Within r²SCAN, the W-O pair (W on Cu's site and interstitial O) in Cu (copper) (Fm$\bar{3}$m, cubic) (108-site supercell, 1.90 Å apart, sharing 4 host neighbours, O beside 5 Cu) is found to have a change in the relaxation volume on pairing of 0.4 Å³, a largest displacement of a host atom of 0.24 Å, a Bader charge of W of 0.86 e, a shortest W-Cu distance of 2.54 Å, a displacement of W off the lattice site of 0.09 Å and a Bader charge of O of -1.15 e.
Within r²SCAN, the Ru-F pair (Ru on Al's site and F off-centre on a vacant Al site) in Al (aluminum) (Fm$\bar{3}$m, cubic) (108-site supercell, 3.44 Å apart, on lattice sites 4.88 Å apart, sharing 2 host neighbours, F beside 3 Al) is found to have a change in the relaxation volume on pairing of 0.9 Å³, a largest displacement of a host atom of 0.17 Å, a Bader charge of Ru of -3.16 e, a shortest Ru-Al distance of 2.73 Å, a displacement of Ru off the lattice site of 0.06 Å and a Bader charge of F of -1.04 e.